Compound  Symmetry  Case  observed  Method  Remark  Result
monoclinic Br2 Cl4 Cs2 Hf1  C2/m  -  -  r2SCAN+D3(BJ)  -  volume 32 Å³/atom
trigonal Ba1 Sn2 Te3  P-3m1  -  -  DFT-PBEsol  -  lowest optical phonon at the zone centre (negative if imaginary) 41.32 cm⁻¹
tetragonal Ba1 Cu1 La1 O4  I4mm  +3% biaxial strain parallel to (001)  -  DFT-r2SCAN  -  volume 14 Å³/atom
monoclinic Cl4 Cs2 K1 Rb1  P2/m  -  -  r2SCAN+D3(BJ)  -  volume 37 Å³/atom
monoclinic At6 Cs2 K3 Rb1  Cm  -  -  optB88-vdW  -  volume 53 Å³/atom
rhombohedral Mg1 Sn1 Te2  R-3m  at 2 GPa  -  r2SCAN+SOC  -  density of states within about 0.2 eV of the Fermi level 0.024 states/eV per atom
FrCsPb2F6  Fm-3m  -2.4% biaxial strain in the (111) plane  -  PET-MAD-S 1.6 (machine-learned potential)  -  energy relative to the unstrained cell 4.033 meV/atom; mean in-plane stress, positive in tension -1.152 GPa
L12 Co3Pt  -  -  -  HISS  doubtful: the cell isn't fully relaxed  net magnetic moment 1.6 μB/atom
monoclinic ZrO2  P2_1/c  -  formation enthalpy -261.5 kcal/mol (monoclinic, 298 K)  vdW-DF  doubtful: it includes the strain energy of another functional's geometry  formation energy -3.6 eV/atom
cubic Co4 Nb1 Ni1  F-43m  -  -  TM  doubtful  formation energy -0.1 eV/atom
MgLaCu2  Fm-3m  +3.6% biaxial strain in the (111) plane, other dimensions held  -  HSE12s  -  calculated band gap 0.0 eV
tetragonal Cd1 Gd1 Ge2 Pt1  I-4m2  -  -  DFT-HSE06  -  calculated band gap 0.0 eV